Relaxed structures from a DFT study of an ordered monolayer of the alcohol C4H10O (R-OH → RO* + H*, R = butyl, H* on a surface anion) on bare RuO2(110)

They can include metastable forms, forms that only their symmetry keeps from distorting, and reference structures, such as a clean host or a free molecule. Many lattices were held, and may come from another functional. Learned potentials proposed many of the starting structures, and made any amorphous part.

A slab (8 C, 20 H, 26 O and 12 Ru atoms), relaxed in rev-vdW-DF2 with the first 12 atoms held:
66
Lattice="5.1393 -3.4846 0 3.544 5.2269 0 0 0 36" pbc="T T F"
O 2.57 -1.742 1
O 0 0 1
Ru 3.855 -2.614 2.229
O 4.937 -1.017 2.229
Ru 1.285 -0.871 2.229
O 2.367 0.725 2.229
Ru 4.342 0.871 2.229
O 6.316 1.017 2.229
Ru 1.772 2.613 2.229
O 3.747 2.759 2.229
O 2.57 -1.742 3.457
O 0 0 3.457
O 4.325 0.849 4.143
O 1.759 2.588 4.147
O 4.528 -1.62 5.413
Ru 5.616 -0.017 5.372
O 1.958 0.12 5.419
O 6.696 1.583 5.359
Ru 3.046 1.724 5.379
O 4.133 3.322 5.367
Ru 6.1 3.462 5.396
Ru 3.529 5.205 5.401
O 6.904 -0.862 6.628
O 4.351 0.86 6.614
O 8.596 1.64 7.347
O 6.064 3.391 7.327
O 2.322 0.636 8.437
Ru 4.28 0.797 8.55
O 4.899 -1.071 8.556
Ru 1.731 2.521 8.553
Ru 7.343 2.542 8.611
O 3.717 2.674 8.627
Ru 4.779 4.288 8.584
O 6.238 0.918 8.706
O 3.501 5.155 9.674
O 2.598 -1.68 9.966
H 3.092 -0.93 10.398
O 3.922 0.706 10.607
O 1.883 2.111 10.601
H 2.73 1.455 10.685
H 5.844 1.125 11.297
H 4.722 2.49 11.317
H 5.12 -1.192 11.358
C 4.799 1.407 11.515
C 6.124 -1.448 11.725
H 0.329 -0.024 11.923
H 6.442 -0.66 12.432
H 1.988 0.26 12.469
C 0.974 0.694 12.456
C 4.456 1.132 12.974
H 4.275 0.052 13.131
H 3.518 1.65 13.247
H 6.511 1.081 13.633
H 5.771 2.678 13.704
C 5.632 -2.593 13.899
H 4.598 -2.203 13.89
C 5.577 1.608 13.898
H 3.552 4.019 14.252
H 6.247 -1.81 14.384
C 4.104 4.844 14.735
H 1.604 -0.711 14.862
C 5.261 1.387 15.375
H 5.119 0.315 15.59
H 4.336 1.91 15.667
H 3.676 4.993 15.739
H 6.071 1.755 16.025

A slab (8 C, 20 H, 26 O and 12 Ru atoms), relaxed in rev-vdW-DF2 with the first 12 atoms held:
66
Lattice="0.9744 6.9692 0 -5.1393 3.4846 0 0 0 36" pbc="T T F"
O 0 0 1
O -2.569 1.742 1
Ru -1.285 0.871 2.229
O -0.202 2.467 2.229
Ru -3.854 2.613 2.229
O -2.772 4.21 2.229
Ru -0.797 4.356 2.229
Ru -3.367 6.098 2.229
O -1.393 6.244 2.229
O -3.962 7.986 2.229
O 0 0 3.457
O -2.569 1.742 3.457
O -0.778 4.389 4.151
O -3.344 6.134 4.152
O -0.579 1.91 5.344
O -3.149 3.653 5.343
Ru -2.548 1.77 5.394
Ru -5.118 3.511 5.393
Ru -2.07 5.251 5.389
O -0.977 6.854 5.43
Ru -4.64 6.992 5.389
O -3.547 8.595 5.431
O -0.788 4.369 6.635
O -3.373 6.105 6.646
O -2.436 1.925 7.325
O -5.004 3.661 7.316
O -1.257 6.405 8.395
Ru -1.153 1.039 8.531
Ru -3.74 2.771 8.536
O -3.862 8.142 8.453
Ru -0.689 4.522 8.604
Ru -3.229 6.266 8.603
O -0.072 2.633 8.749
O -2.673 4.37 8.695
O -2.526 1.776 9.808
O -5.091 3.547 9.885
H -2.03 7.949 10.265
H 0.511 6.331 10.372
O -0.585 4.781 10.531
O -2.759 6.635 10.502
H -2.522 4.262 11.073
H -1.316 3.011 11.323
C -1.482 4.104 11.408
H -4.576 6.768 11.452
C -3.53 6.566 11.69
H -3.489 5.535 12.088
H -3.407 8.565 12.522
H -1.907 7.637 12.63
C -3.005 7.555 12.734
C -1.269 4.554 12.843
H -1.443 5.637 12.922
H -0.217 4.41 13.103
H -2.078 2.701 13.589
H -3.208 4.045 13.674
C -2.146 3.777 13.828
H -4.364 6.656 14.167
C -3.359 7.11 14.161
H -2.682 6.297 14.454
H -3.915 9.078 14.933
C -3.283 8.216 15.208
C -1.758 3.993 15.297
H -2.252 8.579 15.318
H -1.546 5.052 15.515
H -0.85 3.427 15.557
H -2.557 3.67 15.98
H -3.616 7.856 16.194

A slab (8 C, 20 H, 26 O and 12 Ru atoms), relaxed in rev-vdW-DF2 with the first 12 atoms held:
66
Lattice="5.1393 -3.4846 0 3.544 5.2269 0 0 0 36" pbc="T T F"
O 2.57 -1.742 1
O 0 0 1
Ru 3.855 -2.614 2.229
O 4.937 -1.017 2.229
Ru 1.285 -0.871 2.229
O 2.367 0.725 2.229
Ru 4.342 0.871 2.229
O 6.316 1.017 2.229
Ru 1.772 2.613 2.229
O 3.747 2.759 2.229
O 2.57 -1.742 3.457
O 0 0 3.457
O 4.343 0.873 4.162
O 1.771 2.611 4.162
O 4.538 -1.597 5.39
Ru 0.001 0.003 5.386
Ru 5.627 -0.001 5.408
O 1.976 0.14 5.388
O 6.714 1.596 5.389
Ru 3.057 1.742 5.407
O 4.138 3.345 5.39
Ru 6.112 3.483 5.386
O 4.343 0.872 6.664
O 1.772 2.612 6.664
O 5.16 -3.448 7.315
O 6.088 3.454 7.315
Ru 3.856 -2.608 8.514
Ru 4.826 4.355 8.515
O 4.912 -0.997 8.609
O 2.396 0.706 8.607
O 6.348 1.001 8.605
O 3.719 2.777 8.61
Ru 6.904 -0.876 8.667
Ru 4.346 0.881 8.667
O 0.095 0.141 9.822
O 6.021 3.346 9.823
H 0.572 0.836 10.344
H 5.551 2.645 10.346
O 6.764 -1.016 10.612
O 4.428 1.062 10.612
H 3.042 -0.414 11.014
H 7.621 0.819 11.011
H 4.695 -0.75 11.549
C 3.926 0.046 11.478
H 3.41 2.893 11.543
C 2.384 3.313 11.476
H 6.055 0.681 12.785
H 2.583 1.092 12.782
C 6.927 0.017 12.864
C 3.527 0.537 12.863
H 6.565 -0.938 13.287
H 4.275 1.235 13.28
H 8.34 1.58 13.349
H 2.617 -1.36 13.365
C 3.321 -0.638 13.823
C 7.943 0.656 13.814
H 3.67 3.466 13.942
H 4.274 -1.183 13.956
H 1.826 0.346 15.069
H 6.473 1.668 15.067
C 2.786 -0.184 15.181
C 7.331 0.983 15.175
H 6.966 0.069 15.672
H 3.493 0.508 15.67
H 8.06 1.462 15.848
H 2.624 -1.034 15.863

A slab (8 C, 20 H, 38 O and 18 Ru atoms), relaxed in rev-vdW-DF2 with the first 18 atoms held:
84
Lattice="7.7089 -5.2269 0 3.544 5.2269 0 0 0 36" pbc="T T F"
O 5.139 -3.485 1
O 2.57 -1.742 1
O 0 0 1
Ru 6.424 -4.356 2.229
O 7.507 -2.76 2.229
Ru 3.855 -2.614 2.229
O 4.937 -1.017 2.229
Ru 1.285 -0.871 2.229
Ru 6.911 -0.871 2.229
O 8.886 -0.725 2.229
O 2.367 0.725 2.229
Ru 4.342 0.871 2.229
O 6.316 1.017 2.229
Ru 1.772 2.613 2.229
O 3.747 2.759 2.229
O 5.139 -3.485 3.457
O 2.57 -1.742 3.457
O 0 0 3.457
O 6.894 -0.9 4.145
O 4.322 0.846 4.144
O 1.756 2.587 4.142
O 7.097 -3.37 5.424
Ru 8.199 -1.771 5.373
O 4.523 -1.623 5.425
O 9.271 -0.166 5.358
Ru 5.602 -0.009 5.372
O 1.956 0.12 5.415
O 6.694 1.582 5.359
Ru 3.039 1.719 5.385
Ru 8.666 1.716 5.401
O 4.123 3.316 5.356
Ru 6.093 3.462 5.401
Ru 3.53 5.199 5.4
O 6.917 -0.874 6.584
O 4.33 0.869 6.638
O 1.773 2.603 6.644
O 8.594 1.601 7.339
O 6.024 3.37 7.332
O 3.468 5.105 7.332
O 4.884 -1.115 8.437
O 7.434 -2.841 8.468
Ru 6.841 -0.972 8.47
O 2.29 0.601 8.508
Ru 4.258 0.759 8.603
Ru 9.894 0.769 8.587
Ru 1.706 2.485 8.624
Ru 7.336 2.508 8.577
Ru 4.752 4.248 8.575
O 8.806 -0.858 8.697
O 6.233 0.898 8.66
O 3.678 2.655 8.696
O 8.635 1.676 9.678
O 11.242 0.006 9.922
O 6.117 3.476 9.922
H 8.208 -4.489 10.385
H 3.069 -0.998 10.361
O 9.185 -3.048 10.542
O 4.141 0.454 10.54
H 6.307 -1.304 10.65
H 6.008 1.247 11
H 9.279 -1.061 11.159
C 5.288 0.508 11.388
H 3.821 2.987 11.377
C 9.397 -2.083 11.569
C 5.967 -0.838 11.62
H 4.227 -2.125 11.746
H 6.263 -3.617 11.876
H 6.897 -0.64 12.185
C 3.075 2.988 12.188
H 8.62 -2.242 12.34
C 5.097 -1.852 12.364
H 4.939 0.877 12.373
H 10.992 -0.153 12.682
H 3.127 2.001 12.68
C 5.843 -3.121 12.764
H 2.017 -1.183 12.887
C 3.406 4.1 13.183
H 4.696 -1.35 13.265
H 8.712 1.387 13.257
H 6.666 -2.904 13.465
C 4.835 3.987 13.715
H 10.395 -1.139 14.023
H 4.997 3.028 14.235
H 1.524 -0.43 14.425

A slab (8 C, 20 H, 38 O and 18 Ru atoms), relaxed in rev-vdW-DF2 with the first 18 atoms held:
84
Lattice="-1.5952 8.7116 0 -6.1137 -3.4846 0 0 0 36" pbc="T T F"
O 0 0 1
O -2.569 1.742 1
O -5.139 3.484 1
O -6.316 -1.017 2.229
Ru -4.341 -0.871 2.229
O -2.367 -0.726 2.229
Ru -1.285 0.871 2.229
O -4.937 1.017 2.229
Ru -3.854 2.613 2.229
O -2.772 4.21 2.229
Ru -6.424 4.356 2.229
Ru -0.797 4.356 2.229
O -5.341 5.952 2.229
Ru -3.367 6.098 2.229
O -1.393 6.244 2.229
O 0 0 3.457
O -2.569 1.742 3.457
O -5.139 3.484 3.457
O -4.366 -0.897 4.138
O -0.815 4.323 4.144
O -3.387 6.065 4.14
Ru -3.089 -1.755 5.362
O -1.99 -0.168 5.351
Ru -5.641 -0.022 5.385
O -4.553 1.573 5.36
Ru -2.583 1.714 5.403
O -0.611 1.861 5.419
O -7.125 3.318 5.358
Ru -5.155 3.454 5.404
O -3.182 3.597 5.43
Ru -2.082 5.196 5.371
O -5.759 5.34 5.425
Ru -1.615 8.683 5.401
O -4.347 -0.871 6.634
O -3.376 6.096 6.568
O -6.909 0.864 6.651
O -2.645 1.615 7.337
O -5.233 3.327 7.344
O -1.671 8.589 7.33
Ru -3.448 5.983 8.441
O -6.382 -1.124 8.491
O -2.85 4.111 8.468
O -5.393 5.824 8.459
Ru -4.408 -1.011 8.602
Ru -1.344 0.759 8.573
Ru -3.938 2.492 8.595
Ru -6.487 4.233 8.591
Ru -0.881 4.243 8.615
O -2.424 -0.842 8.661
O -5.014 0.871 8.734
O -1.505 6.131 8.684
O -5.181 3.41 9.691
O -2.568 1.732 9.915
O -7.688 5.222 9.916
H -2.029 2.47 10.336
H -5.567 -2.752 10.367
O -4.507 -1.437 10.515
O -1.137 3.974 10.557
H -3.009 4.894 10.795
H -4.651 0.538 11.121
H -1.468 6.764 11.142
H -2.311 -0.441 11.443
C -2.063 4.693 11.366
C -4.455 -0.457 11.55
H -5.561 2.049 11.949
C -1.538 6.01 11.939
C -3.087 -0.47 12.228
H -2.353 4.009 12.191
H -5.263 -0.677 12.275
H -5.74 4.508 12.349
H -3.13 1.651 12.599
H -2.317 6.374 12.636
C -6.309 2.431 12.658
H -2.96 -1.418 12.782
H -0.742 0.872 12.894
C -2.898 0.729 13.162
C -5.839 3.789 13.181
H -6.369 1.699 13.487
C -1.476 0.813 13.715
H -4.856 3.709 13.673
H -6.548 4.214 13.91
H -3.626 0.682 13.992
H -1.227 -0.077 14.316
H -1.341 1.698 14.357

A slab (8 C, 20 H, 38 O and 18 Ru atoms), relaxed in rev-vdW-DF2 with the first 18 atoms held:
84
Lattice="7.7089 -5.2269 0 3.544 5.2269 0 0 0 36" pbc="T T F"
O 5.139 -3.485 1
O 2.57 -1.742 1
O 0 0 1
Ru 6.424 -4.356 2.229
O 7.507 -2.76 2.229
Ru 3.855 -2.614 2.229
O 4.937 -1.017 2.229
Ru 1.285 -0.871 2.229
Ru 6.911 -0.871 2.229
O 8.886 -0.725 2.229
O 2.367 0.725 2.229
Ru 4.342 0.871 2.229
O 6.316 1.017 2.229
Ru 1.772 2.613 2.229
O 3.747 2.759 2.229
O 5.139 -3.485 3.457
O 2.57 -1.742 3.457
O 0 0 3.457
O 6.895 -0.899 4.144
O 4.322 0.845 4.142
O 1.756 2.587 4.141
O 7.095 -3.37 5.424
Ru 8.198 -1.774 5.372
O 4.522 -1.623 5.426
O 9.27 -0.167 5.36
Ru 5.603 -0.009 5.371
O 1.957 0.124 5.413
O 6.694 1.583 5.362
Ru 3.043 1.723 5.38
Ru 8.665 1.716 5.403
O 4.125 3.318 5.358
Ru 6.093 3.465 5.403
Ru 3.53 5.201 5.402
O 6.913 -0.879 6.583
O 4.33 0.872 6.634
O 1.778 2.6 6.639
O 8.595 1.608 7.341
O 6.02 3.377 7.337
O 3.469 5.113 7.334
O 4.88 -1.112 8.441
O 7.426 -2.838 8.489
Ru 6.839 -0.97 8.47
O 2.291 0.614 8.498
Ru 4.259 0.765 8.594
Ru 9.895 0.775 8.593
Ru 1.694 2.499 8.615
Ru 7.335 2.513 8.579
Ru 4.747 4.254 8.584
O 8.804 -0.849 8.665
O 6.233 0.901 8.658
O 3.675 2.656 8.72
O 8.63 1.675 9.678
O 7.695 -5.214 9.933
O 6.116 3.481 9.924
H 8.199 -4.475 10.392
H 3.076 -0.997 10.364
O 9.116 -2.958 10.531
O 4.141 0.456 10.538
H 6.327 -1.286 10.636
H 5.999 1.265 11.003
H 3.326 2.757 11.182
C 5.29 0.514 11.386
C 5.993 -0.825 11.609
C 2.284 2.736 11.552
H 4.283 -2.154 11.739
H 9.711 -1.442 11.792
H 6.366 -3.602 11.92
H 6.93 -0.623 12.164
C 5.143 -1.853 12.359
H 4.935 0.872 12.374
H 2.518 0.836 12.518
C 5.919 -3.095 12.788
C 2.174 1.852 12.785
H 8.823 -3.462 13.08
H 4.723 -1.348 13.251
H 8.804 1.409 13.296
H 6.729 -2.831 13.489
H 4.039 2.555 13.638
C 2.992 2.396 13.959
H 2.609 3.395 14.24
H 3.366 0.475 14.921
C 2.957 1.468 15.172
H 1.922 1.318 15.522
H 3.542 1.871 16.012

A slab (4 C, 10 H, 25 O and 12 Ru atoms), relaxed in rev-vdW-DF2 with the first 12 atoms held:
51
Lattice="5.1393 -3.4846 0 3.544 5.2269 0 0 0 36" pbc="T T F"
O 2.57 -1.742 1
O 0 0 1
Ru 3.855 -2.614 2.229
O 4.937 -1.017 2.229
Ru 1.285 -0.871 2.229
O 2.367 0.725 2.229
Ru 4.342 0.871 2.229
O 6.316 1.017 2.229
Ru 1.772 2.613 2.229
O 3.747 2.759 2.229
O 2.57 -1.742 3.457
O 0 0 3.457
O 6.921 -0.855 4.14
O 4.355 0.887 4.137
Ru 5.149 -3.468 5.41
Ru 2.577 -1.728 5.402
O 4.546 -1.587 5.378
Ru 5.626 0.015 5.366
O 1.982 0.153 5.375
O 6.721 1.615 5.409
Ru 3.074 1.749 5.365
O 4.15 3.359 5.406
O 4.338 0.872 6.627
O 1.779 2.608 6.585
O 2.593 -1.688 7.336
O 0.051 0.069 7.363
Ru 6.923 -0.822 8.487
O 6.345 1.059 8.48
Ru 3.874 -2.571 8.607
O 4.952 -0.96 8.627
Ru 1.313 -0.834 8.625
O 2.42 0.784 8.647
Ru 4.376 0.921 8.585
O 3.748 2.795 8.567
O 5.159 -3.44 9.7
O 6.085 3.441 10.002
H 6.689 -1.014 10.436
H 5.572 2.688 10.419
O 4.578 1.136 10.542
H 7.137 0.661 11.018
H 4.437 -0.805 11.253
C 6.552 -0.239 11.259
C 5.059 0.097 11.395
H 1.593 0.49 11.857
H 3.104 2.452 12.312
H 4.899 0.454 12.434
C 2.017 2.534 12.476
C 1.432 1.144 12.73
H 5.487 -2.303 12.922
H 7.011 -0.298 13.357
H 1.909 0.671 13.602

A slab (4 C, 10 H, 25 O and 12 Ru atoms), relaxed in rev-vdW-DF2 with the first 12 atoms held:
51
Lattice="0.9744 6.9692 0 -5.1393 3.4846 0 0 0 36" pbc="T T F"
O 0 0 1
O -2.569 1.742 1
Ru -1.285 0.871 2.229
O -0.202 2.467 2.229
Ru -3.854 2.613 2.229
O -2.772 4.21 2.229
Ru -0.797 4.356 2.229
Ru -3.367 6.098 2.229
O -1.393 6.244 2.229
O -3.962 7.986 2.229
O 0 0 3.457
O -2.569 1.742 3.457
O -0.806 4.339 4.133
O -3.378 6.084 4.139
O -0.61 1.871 5.409
Ru 0.469 3.482 5.363
O -3.177 3.61 5.408
Ru -2.078 5.204 5.363
O -1.005 6.813 5.375
Ru 0.965 6.957 5.41
O -3.575 8.559 5.375
Ru -1.606 8.694 5.403
O -0.797 4.36 6.63
O -3.366 6.089 6.574
O -1.642 8.65 7.339
O 0.929 6.902 7.361
O -0.237 2.427 8.5
O -2.806 4.18 8.549
Ru -3.414 6.048 8.457
Ru -0.833 4.307 8.602
O -1.458 6.19 8.639
Ru -0.349 7.792 8.613
O -3.99 7.916 8.647
Ru -2.91 9.539 8.621
O 0.934 6.92 9.698
O -2.558 1.769 10.005
H -2.058 2.52 10.428
O -0.97 4.115 10.542
H -3.627 5.99 10.585
H -4.245 8.311 11.147
H 0.05 1.877 11.374
C 0.159 4.044 11.41
C -4.322 6.149 11.465
H -2.642 4.016 12.121
H -0.224 4.273 12.424
C -3.481 5.926 12.725
H -2.541 6.501 12.651
C -3.192 4.446 12.971
H -4.131 3.88 13.091
H -4.035 6.344 13.585
H -2.59 4.301 13.882

A slab (4 C, 10 H, 25 O and 12 Ru atoms), relaxed in rev-vdW-DF2 with the first 12 atoms held:
51
Lattice="5.1393 -3.4846 0 3.544 5.2269 0 0 0 36" pbc="T T F"
O 2.57 -1.742 1
O 0 0 1
Ru 3.855 -2.614 2.229
O 4.937 -1.017 2.229
Ru 1.285 -0.871 2.229
O 2.367 0.725 2.229
Ru 4.342 0.871 2.229
O 6.316 1.017 2.229
Ru 1.772 2.613 2.229
O 3.747 2.759 2.229
O 2.57 -1.742 3.457
O 0 0 3.457
O 4.331 0.853 4.13
O 1.761 2.598 4.135
O 4.531 -1.614 5.413
Ru 5.608 -0.002 5.358
O 1.96 0.128 5.413
O 6.7 1.592 5.379
Ru 3.06 1.72 5.357
Ru 8.671 1.728 5.418
O 4.136 3.329 5.378
Ru 6.103 3.472 5.409
O 4.345 0.872 6.629
O 1.776 2.616 6.561
O 6.075 3.439 7.348
O 8.629 1.675 7.373
Ru 6.883 -0.912 8.441
O 4.928 -1.057 8.529
O 2.327 0.705 8.541
Ru 4.304 0.821 8.583
O 6.275 0.957 8.648
Ru 7.363 2.58 8.632
O 3.703 2.698 8.628
Ru 4.797 4.317 8.633
O 8.654 1.715 9.71
O 2.576 -1.711 10.011
H 3.049 -0.948 10.445
O 4.118 0.613 10.513
H 6.084 0.947 11.104
H 5.518 -0.755 11.231
C 5.217 0.311 11.368
H 3.71 2.368 12.333
C 4.799 0.57 12.811
H 5.376 2.649 12.835
H 3.918 -0.056 13.049
C 4.477 2.046 13.058
H 5.617 0.238 13.477
C 3.999 2.32 14.481
H 3.775 3.387 14.63
H 3.082 1.75 14.707
H 4.76 2.03 15.224

A slab (4 C, 10 H, 25 O and 12 Ru atoms), relaxed in rev-vdW-DF2 with the first 12 atoms held:
51
Lattice="0.9744 6.9692 0 -5.1393 3.4846 0 0 0 36" pbc="T T F"
O 0 0 1
O -2.569 1.742 1
Ru -1.285 0.871 2.229
O -0.202 2.467 2.229
Ru -3.854 2.613 2.229
O -2.772 4.21 2.229
Ru -0.797 4.356 2.229
Ru -3.367 6.098 2.229
O -1.393 6.244 2.229
O -3.962 7.986 2.229
O 0 0 3.457
O -2.569 1.742 3.457
O -0.807 4.338 4.133
O -3.379 6.083 4.138
O -0.611 1.871 5.411
Ru 0.469 3.482 5.363
O -3.177 3.61 5.409
Ru -2.078 5.204 5.362
O -1.005 6.813 5.374
Ru 0.964 6.956 5.411
O -3.575 8.559 5.374
Ru -1.607 8.694 5.404
O -0.796 4.361 6.63
O -3.364 6.09 6.571
O -1.645 8.648 7.34
O 0.926 6.901 7.362
O -0.241 2.426 8.491
O -2.808 4.18 8.546
Ru -3.417 6.047 8.452
Ru -0.836 4.306 8.603
O -1.461 6.188 8.646
Ru -0.352 7.792 8.615
O -3.992 7.915 8.649
Ru -2.911 9.538 8.623
O 0.933 6.924 9.698
O -2.558 1.77 10.007
H -2.055 2.521 10.43
O -0.976 4.102 10.545
H -3.74 5.921 10.553
H -4.248 8.316 11.121
C 0.16 4.054 11.406
C -4.314 6.167 11.494
H 0.053 1.893 11.551
H -2.732 4 12.223
H -0.215 4.304 12.418
H -2.37 6.526 12.377
C -3.325 6.047 12.657
C -3.099 4.594 13.073
H -4.04 4.14 13.426
H -3.721 6.62 13.516
H -2.363 4.518 13.889
